DFT results

| formula | symmetry | theory | remark | result |
|---|---|---|---|---|
| TiO2 | C2/m | PET-OMat-S (machine-learned potential) | - | lowest Γ-point phonon frequency excluding acoustic modes (imaginary reported as negative) 132.0 cm^-1 |
| hexagonal PdKCsGe₂ | P6̄m2 | DFT-r2SCAN | doubtful | directionally averaged hole effective mass (harmonic mean) 0.486 m0 |
| rhombohedral ZnCaO₂ | R3̄m | DFT (LDA) | - | ΔHf -2.35 eV/atom |
| cubic Al₂IrPt | Fm3̄m | GAM | - | density of states N(E) averaged over approximately EF ± 0.2 eV 0.637 states/eV per atom; mean carrier speed at the Fermi energy 4.798 10⁵ m/s |
| MgHgS2 | Pmc21 | PET-OMAD-S (machine-learned potential) | - | ΔHf -0.80 eV/atom |
| tetragonal CdZnHfSc | P4mm | MS0 | - | V/N 19.5 Å^3/atom |
| tetragonal CoYP₂ | I4̄m2 | optB88-vdW | without LO-TO splitting | ω_max(Γ) 378 cm^-1 |
| orthorhombic Ti₃WSi₂Ge₂ | Pmmm | DFT (LDA) | - | density of states N(E) averaged over approximately EF ± 0.2 eV 0.590 states/eV per atom |